First-principles data

- cubic Bi₃Mg₄ [I-43d], silver-on-magnesium substitution, 12.5% Ag substitution: r2SCAN+SOC electronic DOS in a window of about ±0.4 eV centered on the Fermi energy 0.421 states/eV per atom
- tetragonal SnHgLi₂Te₄ [I-42m], antimony-on-tin substitution, 1/4 substitution: MS1 (remark: doubtful: it includes the strain energy of another functional's geometry) substitutional energy 0.97 eV
- Sc7CBr12 [R3], S substituting for Br (site 3 of 4), 1 in 24: HSE06 electronic DOS in a window of about ±0.4 eV centered on the Fermi energy 0.222 states/eV per atom
- monoclinic Zn₂CdSe₃ [Cc], (010) surface, slab thickness = 6.1 Å: HSE06 calculated lowest direct band-gap energy E_dir 2.632 eV
- orthorhombic BiAsSe [Pnma], tellurium-on-arsenic substitution, 1/8 substitution: MS1 (remark: doubtful: it includes the strain energy of another functional's geometry) substitutional energy 0.09 eV
- vacancy-ordered double perovskite Cs₂TeI₆, neutral iodine vacancy defect, simulation box of 36 atoms: r2SCAN total magnetic moment per cell 1 μ_B, highest spin magnetic moment among all atomic sites 0.384 μ_B
- PdTl2Br2Cl4 [I4/mmm], (100) surface, 6.9 Å film: vdW-DF-C09 calculated band gap 0.86 eV
- ScAlN2 [Pmc21], Fe substituting for Al, 1 in 8: DD-RSH-CAM calculated widest DOS gap near the Fermi level EF 3.028 eV, calculated E_gap (HOMO-LUMO) 3.028 eV, total magnetic moment per cell 5 μ_B, highest spin magnetic moment among all atomic sites 4.146 μ_B
- SrPdTe [I41md], (110) surface, 4.7 Å film: r2SCAN IP 3.85 eV
- Ru5Ni3 [P-6m2]: HSE06 electronic DOS in a window of about ±0.2 eV centered on the Fermi energy 0.726 states/eV per atom
- tetragonal La₂AsTe [P4/mmm], (110) surface, slab thickness = 9.4 Å: PBEsol specific surface energy 0.52 J/m²
- hexagonal GaPdO₂ [P6₃/mmc], neutral interstitial hydrogen, pure-element reservoirs, 32-atom supercell: PBEsol energy of formation -0.32 eV